orthorhombic Ba2GeO4 (space group Pnma) was studied in DFT-r2SCAN, where its highest Γ-point phonon frequency of the simulation cell equals 769.0 cm⁻¹. Mn3HgTe4 (space group P1) (-1.5% uniaxial strain along [010]) was studied in PET-OMat-S (machine-learned potential), where its highest Γ-point phonon frequency of the simulation cell equals 181.4 cm⁻¹. monoclinic Ag2Al2Se3Te (space group Pm) was studied in DFT-r2SCAN, where its highest Γ-point phonon frequency of the simulation cell equals 426.1 cm⁻¹ and its E_mix (ref. AgAlTe2 and AgAlSe2, both Pmn21) equals 11.35 meV/atom. monoclinic CoNi4Pt (space group P2/m) was studied in EAM (force field), where its highest Γ-point phonon frequency of the simulation cell equals 303.9 cm⁻¹. monoclinic Pb2SSe2Sn2Te (space group Cm) was studied in MACE-MPA-0 (machine-learned potential), where its highest Γ-point phonon frequency of the simulation cell equals 161.7 cm⁻¹ and its E_mix (ref. Pb2Sn2S3Te and Pb2Sn2Se3Te, both Cm) equals 0.906 meV/atom. Within PBEsol+D3(BJ)+SOC, In2Al2PSbAs2 (space group Pm) is found to have a highest Γ-point phonon frequency of the simulation cell of 401.4 cm⁻¹ and an E_mix (ref. In2Al2PAs3 and In2Al2PSb3, both Pmm2) of 15.34 meV/atom. Within PET-OMAD-S (machine-learned potential), monoclinic As3BiRu2 (space group Pm) is found to have a highest Γ-point phonon frequency of the simulation cell of 298.4 cm⁻¹. Within DFT-r2SCAN, monoclinic AlGa4NP3Sb (space group Cm) is found to have a highest Γ-point phonon frequency of the simulation cell of 668.7 cm⁻¹. Within r2SCAN+D3(BJ), orthorhombic BiSb3Se6 (space group Pmn2_1) is found to have a highest Γ-point phonon frequency of the simulation cell of 224.9 cm⁻¹ and an E_mix (ref. Sb2Se3 and Bi2Se3, both Pnma) of 2.922 meV/atom. tetragonal O4SnTi (space group I4_1md) was studied in DFT-r2SCAN, where its highest Γ-point phonon frequency of the simulation cell equals 780.4 cm⁻¹ and its E_mix (ref. TiO2 and SnO2, both P42/mnm) equals 41.75 meV/atom. OZn was studied in DFT-PBEsol, where its highest Γ-point phonon frequency of the simulation cell equals 530.1 cm⁻¹. Within PET-OMat-S (machine-learned potential), ThCr2Si2-type GdIr2Si2 (ε_biax = -1% in the (001) plane) is found to have a highest Γ-point phonon frequency of the simulation cell of 458.1 cm⁻¹, a total energy per atom referenced to zero strain of 4.042 meV/atom and an average in-plane stress (tensile positive) of -3.897 GPa. ScCo2CSi (space group Fmm2) was studied in MACE-MPA-0 (machine-learned potential), where its highest Γ-point phonon frequency of the simulation cell equals 475.4 cm⁻¹. Within SevenNet-l3i5 (machine-learned potential), cubic BiMnRh (space group F-43m) is found to have a highest Γ-point phonon frequency of the simulation cell of 199.1 cm⁻¹. orthorhombic MnTe (space group Cmc2_1) (ε_biax = -2.4% in the (100) plane) was studied in SevenNet-0+D3(BJ) (machine-learned potential), where its highest Γ-point phonon frequency of the simulation cell equals 185.4 cm⁻¹. Within DFT-PBEsol, zircon-type O4VY is found to have a highest Γ-point phonon frequency of the simulation cell of 900.2 cm⁻¹.